Simulation summary

[r2SCAN+D3(BJ)-ATM] Mg3 S2 Se5 Zn4 in R3m, V_Mg[0] defect (next to 3 S and 1 Se), 42-atom cell (remark: doubtful: the moment doesn't fit the electron count, so bands are partly filled on this k-mesh): net spin moment of the cell = 1.75 μB, largest spin moment on one atom = 0.443 μB
[HSE06] B-Ta2O5, Ge_Ta defect, 1 in 8: substitution energy = 7.33 eV
[r2SCAN] Hf1 In1 Pt4 in P2_1/m, Ir_Pt defect (next to 3 Hf, 1 In and 8 Pt), 1 in 16: density of states within about 0.4 eV of the Fermi level = 0.421 states/eV per atom
[HSE06] C1 Sc3 in R-3m, (11-20)-oriented surface, 8.2 Å film: work function = 3.08 eV